BaFeCoP2 (space group F222); HISS (remark: doubtful: it includes the strain energy of another functional's geometry); E − E(I-4m2 ordering): 2.634 meV atom⁻¹
Sn3GeSi2 (space group C222); HSEsol (remark: doubtful: it includes the strain energy of another functional's geometry); E − E(I-4m2 ordering): -0.084 meV atom⁻¹
CaAgZnSi2 (space group C2); AM05 (remark: doubtful: it includes the strain energy of another functional's geometry); E − E(I-4m2 ordering): -0.068 meV atom⁻¹
CaFeNiSi2 (space group F222); HSE (remark: doubtful: it includes the strain energy of another functional's geometry); E − E(I-4m2 ordering): 1.861 meV atom⁻¹
In2Ga2BAs5 (space group Imm2), Imm2-type order, 60% pairs of dissimilar atoms; PET-OMAD-S+D3(BJ) (machine-learned potential); E − E(I-4m2 ordering): -3.273 meV atom⁻¹
LaPdPtGe2 (space group F222), chemically ordered, F222; r²SCAN (remark: doubtful: the cells may differ in a second way, such as a distortion that only some of them made, so their differences needn't come from the stated change); E − E(I-4m2 ordering): 2.651 meV atom⁻¹
HfZrGa2 (space group I4_1md); GGA-PBEsol; E − E(I-4m2 ordering): -0.053 meV atom⁻¹
In2Ga2AlSb5 (space group C2); HSE; E − E(I-4m2 ordering): -1.467 meV atom⁻¹
CaFeRhP2 (space group F222), chemically ordered, F222; r2SCAN-L (remark: doubtful: it includes the strain energy of another functional's geometry); E − E(I-4m2 ordering): -30.16 meV atom⁻¹
CoPdZrSi2 (space group C2); GAM (remark: doubtful: it includes the strain energy of another functional's geometry); E − E(I-4m2 ordering): -23.88 meV atom⁻¹